Computed values

| formula | system | functional | remark | result |
|---|---|---|---|---|
| Mo((CH3)3CN)2(N(CH3)2)2 adsorbed on Mo(110) precovered with 11.4 Si per nm² | 1.75 nm² cell | optB88-vdW//rev-vdW-DF2 | the same calculation in rev-vdW-DF2 missed its lab check on clean surfaces; the surface itself rearranges | chemisorption or physisorption energy (negative if bound) -2.64 eV; adsorption energy difference from the bare surface (positive if weaker) 2.05 eV |
| interstitial H near the interfaces of SiO<sub>2</sub> on 4H-SiC(0001) and (000-1) | 1.5 Å into the amorphous SiO2 from interface 2, the C face, (000-1), of 4H-SiC against SiO2, bonded to 2 O at charge +1, bonded to 1 O at charge -1, Fermi level at the VBM of 4H-SiC, against H2 molecules | HSE06 | one site in one model; not checked against measurements | ΔH<sub>f</sub> (q = +1) -1.03 eV |